At the r2SCAN level, chalcopyrite cadmium silicon diarsenide (space group #122) (temperature: 300, doping: 18) shows a conductivity mass with 10¹⁸ electrons per cm³ at 300 K of 0.09 mₑ, a complexity factor with 10¹⁸ electrons per cm³ at 300 K of 0.90, a peak power factor with electrons at 300 K for 10 fs of 1.1 μW/(cm K²), a peak power factor with electrons at 300 K for 10 fs along the best axis of 1.2 μW/(cm K²), a ratio of the best axis's peak power factor with electrons at 300 K to the worst axis's at that doping of 1.1 and a peak power factor with holes at 300 K for 10 fs of 12.5 μW/(cm K²).